Computed values

With ωB97X-D3(BJ), we obtain for the abstraction reaction GeH$_4$ + NH$_2$ → GeH$_3$ + NH$_3$ in the gas phase a Ge-H distance (reacting bond in the first reactant) of 1.53 Å, a Ge-H Mayer bond order (reacting bond in the first reactant) of 0.96 and a Hirshfeld charge on the Ge in the first reactant of 0.24 e.